## MnP-type IrSi [No. 62]
DFT (r2SCAN) results
DOS within ~0.4 eV of E_F: 0.381 states/eV per atom